| Compound | Symmetry | System | Theory | Remark | Result |
|---|---|---|---|---|---|
| ZnPb2S2Se | Cmc2_1 | - | MS0 | - | computed direct gap Eg,dir 1.769 eV |
| Co7Na4O16 | P2_1 | - | PBEsol | - | shear modulus (VRH average) 34.50 GPa; Young's modulus E in the Hill approximation 94.17 GPa; largest on-site spin moment 2.546 μ_B; νH 0.365; longitudinal wave velocity of the polycrystalline aggregate 6.101 km s⁻¹; polycrystalline transverse sound velocity 2.815 km s⁻¹ |
| TaAl2NaO6 | R-3 | - | SCAN | doubtful | effective mass of electrons 1.90 m₀ |
| MgCdY6Sn4 | P4/mmm | - | r2SCAN | - | volume 26.8 A^3/atom |
| WTa2B6 | R-3m | +2% [11-20] uniaxial strain, lateral dimensions fixed | r2SCAN | - | average DOS within approximately ±0.2 eV of the Fermi level 0.357 states/eV per atom; strain energy per atom 6.642 meV per atom; σ (uniaxial, tension positive) 11.63 GPa |
| TiPbGe2O7 | C2 | lattice parameters set to CaTiGe2O7 values | BEEF-vdW | - | computed E_gap 2.28 eV |
| PtCeSi | I4_1md | P = 4.5 GPa | r2SCAN | - | optical reflectance for 589 nm light 55.89 %; refractive index at 589 nm 2.499; extinction coefficient κ (λ = 589 nm) 3.228; refractive index at 193 nm 1.634; extinction coefficient κ (λ = 193 nm) 2.077 |
| GaIn5N3Sb3 | P3m1 | - | PBEsol | - | average DOS within approximately ±0.4 eV of the Fermi level 0.337 states/eV per atom |